Crystal & Method & Remark & Result \\
\hline
amorphous Si0.56B0.44O1.251N0.353 & r²SCAN+rVV10 & a learned potential made the glass & average BEC of B 2.12 e; average BEC of N -1.90 e; average BEC of O -1.66 e; average BEC of Si 3.22 e \\
amorphous Al0.65Si0.35O1.218N0.305 & r²SCAN+rVV10 & a learned potential made the glass & average BEC of Al 2.80 e; average BEC of N -2.17 e; average BEC of O -1.85 e; average BEC of Si 3.16 e \\
amorphous Ge20As50Se30 & r²SCAN+rVV10 & a learned potential made the glass & average BEC of As 0.12 e; average BEC of Ge 2.01 e; average BEC of Se -1.56 e \\
amorphous C46H32Si12B10 at 2.359 g/cm³ & r²SCAN+rVV10 & a learned potential made the glass & average BEC of B 1.17 e; average BEC of C -0.85 e; average BEC of H -0.03 e; average BEC of Si 2.34 e \\
amorphous Al75Si16Y9 oxynitride with 39% N & r²SCAN+rVV10 & a learned potential made the glass & average BEC of Al 2.70 e; average BEC of N -2.33 e; average BEC of O -2.02 e; average BEC of Si 3.05 e; average BEC of Y 3.66 e \\
amorphous 91.3HfO2·8.7Al2O3 & r²SCAN+rVV10 & a learned potential made the glass & average BEC of Al 3.07 e; average BEC of Hf 4.92 e; average BEC of O -2.40 e \\
amorphous Si87Al13 oxynitride with 43% N & r²SCAN+rVV10 & a learned potential made the glass & average BEC of Al 2.75 e; average BEC of N -2.18 e; average BEC of O -1.82 e; average BEC of Si 3.20 e \\
amorphous 85.1SiO2·6.4Al2O3·8.5CaO & r²SCAN+rVV10 & a learned potential made the glass & average BEC of Al 2.62 e; average BEC of Ca 2.32 e; average BEC of O -1.64 e; average BEC of Si 3.19 e \\